DFT results

Calculations on Ta2NbN3 [R32] with PET-OMAD-S (machine-learned potential) yield an isotropic shear modulus μ (Hill approximation) of 197.1 GPa, an E<sub>Hill</sub> of 487.6 GPa, a highest zone-center phonon frequency of the computed cell of 546.2 cm^-1, an enthalpy of mixing ΔH<sub>mix</sub> from the P-6m2 end members TaN and NbN of -3.641 meV/atom, a Poisson's ratio ν<sub>H</sub> in the Hill approximation of 0.237 and a longitudinal sound speed in the polycrystalline material of 6.655 km/s. Calculations on MgZnRh4O8 [F-43m] with PBE yield an isotropic shear modulus μ (Hill approximation) of 55.95 GPa, an E<sub>Hill</sub> of 151.5 GPa, a highest zone-center phonon frequency of the computed cell of 583.8 cm^-1, an enthalpy of mixing ΔH<sub>mix</sub> from the Fd-3m end members ZnRh<sub>2</sub>O<sub>4</sub> and MgRh<sub>2</sub>O<sub>4</sub> of -1.674 meV/atom, a Poisson's ratio ν<sub>H</sub> in the Hill approximation of 0.354 and a longitudinal sound speed in the polycrystalline material of 6.153 km/s. Measurements on Fe (Im-3m) find a shear modulus of 82 GPa (polycrystal, electrolytic). Measurements on Fe (bcc) find a Young's modulus of 205 GPa (polycrystal, random grain orientation). Measurements on Fe (α) find a Poisson's ratio of 0.29 (298 K, isotropic solid). With PET-OMat-S (machine-learned potential), we obtain for cubic iron [Fm-3m] an isotropic shear modulus μ (Hill approximation) of 99.82 GPa, an E<sub>Hill</sub> of 229.0 GPa, an elastic stiffness constant C<sub>11</sub> of 168.0 GPa, an elastic stiffness constant C<sub>12</sub> of 78.19 GPa, an elastic stiffness constant C<sub>44</sub> of 169.0 GPa and a Poisson's ratio ν<sub>H</sub> in the Hill approximation of 0.147. Calculations on orthorhombic Sn<sub>2</sub>TiSiO<sub>8</sub> [Immm] with SevenNet-l3i5 (machine-learned potential) yield an isotropic shear modulus μ (Hill approximation) of 99.71 GPa, an E<sub>Hill</sub> of 256.2 GPa, a highest zone-center phonon frequency of the computed cell of 777.9 cm^-1, an enthalpy of mixing ΔH<sub>mix</sub> from the Cmmm end members SnSiO<sub>4</sub> and SnTiO<sub>4</sub> of 15.04 meV/atom, a Poisson's ratio ν<sub>H</sub> in the Hill approximation of 0.284 and a longitudinal sound speed in the polycrystalline material of 7.697 km/s. Calculations on Co2ZnSn [P4/mmm] with MACE-MPA-0 (machine-learned potential) yield an isotropic shear modulus μ (Hill approximation) of 60.88 GPa, an E<sub>Hill</sub> of 160.8 GPa, an elastic stiffness constant C<sub>11</sub> of 196.1 GPa, an elastic stiffness constant C<sub>12</sub> of 129.9 GPa, an elastic stiffness constant C<sub>13</sub> of 120.9 GPa and an elastic stiffness constant C<sub>33</sub> of 209.2 GPa. Calculations on orthorhombic Pd<sub>3</sub>PtS<sub>4</sub> [Fmmm] with MACE-MPA-0 (machine-learned potential) yield an isotropic shear modulus μ (Hill approximation) of 24.33 GPa, an E<sub>Hill</sub> of 67.66 GPa, a highest zone-center phonon frequency of the computed cell of 382.5 cm^-1, an enthalpy of mixing ΔH<sub>mix</sub> from the P42/mmc end members PtS and PdS of -12.13 meV/atom, a Poisson's ratio ν<sub>H</sub> in the Hill approximation of 0.390 and a longitudinal sound speed in the polycrystalline material of 4.423 km/s. Calculations on monoclinic Pd<sub>3</sub>Pt<sub>2</sub>NiSiGe<sub>2</sub> [Pm] with MACE-MPA-0 (machine-learned potential) yield an isotropic shear modulus μ (Hill approximation) of 38.90 GPa, an E<sub>Hill</sub> of 108.1 GPa, a highest zone-center phonon frequency of the computed cell of 346.6 cm^-1, an enthalpy of mixing ΔH<sub>mix</sub> from the Pm end members Pd<sub>3</sub>Pt<sub>2</sub>NiGe<sub>3</sub> and Pd<sub>3</sub>Pt<sub>2</sub>NiSi<sub>3</sub> of 3.195 meV/atom, a Poisson's ratio ν<sub>H</sub> in the Hill approximation of 0.390 and a longitudinal sound speed in the polycrystalline material of 4.275 km/s. With MACE-MPA-0 (machine-learned potential), we obtain for InGaAlSbAs2 [C2] an isotropic shear modulus μ (Hill approximation) of 25.96 GPa, an E<sub>Hill</sub> of 67.31 GPa, a highest zone-center phonon frequency of the computed cell of 315.5 cm^-1, an enthalpy of mixing ΔH<sub>mix</sub> from the Imm2 end members InGaAlSb<sub>3</sub> and InGaAlAs<sub>3</sub> of 13.41 meV/atom, a Poisson's ratio ν<sub>H</sub> in the Hill approximation of 0.296 and an empirically estimated Vickers hardness of 3.921 GPa. With PET-OMAD-S (machine-learned potential), we obtain for trigonal In<sub>3</sub>PSb<sub>2</sub> [P3m1] an isotropic shear modulus μ (Hill approximation) of 20.89 GPa, an E<sub>Hill</sub> of 54.48 GPa, an elastic stiffness constant C<sub>11</sub> of 77.47 GPa, an elastic stiffness constant C<sub>12</sub> of 30.95 GPa, an elastic stiffness constant C<sub>13</sub> of 28.25 GPa and an elastic stiffness constant C<sub>33</sub> of 87.65 GPa. With PET-MAD-S 1.6 (machine-learned potential), we obtain for monoclinic ordered In<sub>0.2</sub>Ga<sub>0.8</sub>P [Cm] an isotropic shear modulus μ (Hill approximation) of 45.26 GPa, an E<sub>Hill</sub> of 113.0 GPa, a Poisson's ratio ν<sub>H</sub> in the Hill approximation of 0.249, an empirically estimated Vickers hardness of 6.835 GPa, a longitudinal sound speed in the polycrystalline material of 5.617 km/s and a transverse elastic wave velocity in the polycrystal of 3.248 km/s. With SevenNet-0 (machine-learned potential), we obtain for monoclinic Al<sub>6</sub>SbAs<sub>4</sub>P [Cm] an isotropic shear modulus μ (Hill approximation) of 29.83 GPa, an E<sub>Hill</sub> of 78.03 GPa, a highest zone-center phonon frequency of the computed cell of 369.1 cm^-1, a Poisson's ratio ν<sub>H</sub> in the Hill approximation of 0.308, an empirically estimated Vickers hardness of 4.505 GPa and a longitudinal sound speed in the polycrystalline material of 5.503 km/s. With PET-OMat-S (machine-learned potential), we obtain for rhombohedral ordered Sc<sub>0.8</sub>In<sub>0.2</sub>N [R-3m] an isotropic shear modulus μ (Hill approximation) of 124.4 GPa, an E<sub>Hill</sub> of 305.3 GPa, an elastic stiffness constant C<sub>11</sub> of 376.7 GPa, an elastic stiffness constant C<sub>12</sub> of 100.3 GPa, an elastic stiffness constant C<sub>13</sub> of 88.25 GPa and an elastic stiffness constant C<sub>33</sub> of 372.0 GPa. With SevenNet-0 (machine-learned potential), we obtain for tetragonal Ba<sub>2</sub>Pd<sub>4</sub>BiAs<sub>3</sub> [I4mm] an isotropic shear modulus μ (Hill approximation) of 10.59 GPa, an E<sub>Hill</sub> of 28.84 GPa, a highest zone-center phonon frequency of the computed cell of 201.2 cm^-1, an enthalpy of mixing ΔH<sub>mix</sub> from the P4/mmm end members BaPd<sub>2</sub>As<sub>2</sub> and BaPd<sub>2</sub>Bi<sub>2</sub> of 19.27 meV/atom and a Poisson's ratio ν<sub>H</sub> in the Hill approximation of 0.362. With EAM (force field), we obtain for rhombohedral Fe<sub>2</sub>CoPt<sub>3</sub>Ni<sub>2</sub> [R3m] an isotropic shear modulus μ (Hill approximation) of 52.74 GPa, an E<sub>Hill</sub> of 143.8 GPa, an elastic stiffness constant C<sub>11</sub> of 272.0 GPa, an elastic stiffness constant C<sub>12</sub> of 145.3 GPa, an elastic stiffness constant C<sub>13</sub> of 117.8 GPa and an elastic stiffness constant C<sub>33</sub> of 275.6 GPa. Calculations on YSc6AlN8 [Fm-3m] with PET-MAD-S 1.6 (machine-learned potential) yield an isotropic shear modulus μ (Hill approximation) of 154.6 GPa, an E<sub>Hill</sub> of 366.7 GPa, a highest zone-center phonon frequency of the computed cell of 651.9 cm^-1 and an enthalpy of mixing ΔH<sub>mix</sub> from the Pm-3m end members Sc<sub>3</sub>AlN<sub>4</sub> and YSc<sub>3</sub>N<sub>4</sub> of -30.79 meV/atom. With PET-OMAD-S (machine-learned potential), we obtain for HfMoAs4 [Cm] an isotropic shear modulus μ (Hill approximation) of 76.29 GPa and an E<sub>Hill</sub> of 189.8 GPa. Calculations on LiSbTiSnO6 [R3] with MACE-MPA-0 (machine-learned potential) yield an isotropic shear modulus μ (Hill approximation) of 37.47 GPa, an E<sub>Hill</sub> of 98.54 GPa, an elastic stiffness constant C<sub>11</sub> of 149.2 GPa, an elastic stiffness constant C<sub>12</sub> of 82.74 GPa, an elastic stiffness constant C<sub>13</sub> of 42.79 GPa and an elastic stiffness constant C<sub>33</sub> of 164.7 GPa. With PET-MAD-S 1.6+D3(BJ) (machine-learned potential), we obtain for orthorhombic Ga<sub>2</sub>AlAsSb<sub>2</sub> [Imm2] an isotropic shear modulus μ (Hill approximation) of 33.61 GPa, an E<sub>Hill</sub> of 84.44 GPa, a Poisson's ratio ν<sub>H</sub> in the Hill approximation of 0.256, an empirically estimated Vickers hardness of 5.076 GPa, a longitudinal sound speed in the polycrystalline material of 4.496 km/s and a transverse elastic wave velocity in the polycrystal of 2.574 km/s. With Stillinger-Weber (force field), we obtain for triclinic ZnCd<sub>2</sub>Hg<sub>3</sub>Te<sub>6</sub> [P1] an isotropic shear modulus μ (Hill approximation) of 17.16 GPa, an E<sub>Hill</sub> of 45.58 GPa, a highest zone-center phonon frequency of the computed cell of 250.6 cm^-1, an enthalpy of mixing ΔH<sub>mix</sub> from the Cm end members ZnHgTe<sub>2</sub> and CdHgTe<sub>2</sub> of 1.618 meV/atom, a Poisson's ratio ν<sub>H</sub> in the Hill approximation of 0.328 and a longitudinal sound speed in the polycrystalline material of 3.097 km/s. With PET-MAD-S 1.6+D3(BJ) (machine-learned potential), we obtain for ScAlB2N4 [Pm] an isotropic shear modulus μ (Hill approximation) of 106.7 GPa, an E<sub>Hill</sub> of 275.1 GPa and a highest zone-center phonon frequency of the computed cell of 1091 cm^-1. With PBEsol, we obtain for Al4 Ga1 In1 N6 [Cm, monoclinic] an isotropic shear modulus μ (Hill approximation) of 100.2 GPa, an E<sub>Hill</sub> of 254.7 GPa, a highest zone-center phonon frequency of the computed cell of 794.7 cm^-1, an enthalpy of mixing ΔH<sub>mix</sub> from the Cmc21 end members GaAl<sub>2</sub>N<sub>3</sub> and InAl<sub>2</sub>N<sub>3</sub> of 11.63 meV/atom, a Poisson's ratio ν<sub>H</sub> in the Hill approximation of 0.271 and an empirically estimated Vickers hardness of 15.12 GPa. With PET-OMat-S (machine-learned potential), we obtain for orthorhombic ZnCd<sub>3</sub>Te<sub>2</sub>Se<sub>2</sub> [Cmm2] an isotropic shear modulus μ (Hill approximation) of 16.26 GPa, an E<sub>Hill</sub> of 43.02 GPa, a highest zone-center phonon frequency of the computed cell of 169.4 cm^-1 and an enthalpy of mixing ΔH<sub>mix</sub> from the P-43m end members ZnCd<sub>3</sub>Te<sub>4</sub> and ZnCd<sub>3</sub>Se<sub>4</sub> of 13.90 meV/atom. Calculations on Cd3 S1 Se1 Te1 [Imm2, orthorhombic] with MACE-MPA-0 (machine-learned potential) yield an isotropic shear modulus μ (Hill approximation) of 13.75 GPa, an E<sub>Hill</sub> of 37.08 GPa, a Poisson's ratio ν<sub>H</sub> in the Hill approximation of 0.348, a longitudinal sound speed in the polycrystalline material of 3.380 km/s, a transverse elastic wave velocity in the polycrystal of 1.630 km/s and a θ<sub>D</sub> from elastic constants of 174.0 K. Calculations on cubic Ge<sub>7</sub>C [P-43m] with MACE-MPA-0 (machine-learned potential) yield an isotropic shear modulus μ (Hill approximation) of 29.01 GPa, an E<sub>Hill</sub> of 77.47 GPa, a highest zone-center phonon frequency of the computed cell of 409.7 cm^-1, an enthalpy of mixing ΔH<sub>mix</sub> with respect to pure Fd-3m carbon and Fd-3m germanium of 264.7 meV/atom, a Poisson's ratio ν<sub>H</sub> in the Hill approximation of 0.335 and an empirically estimated Vickers hardness of 4.380 GPa.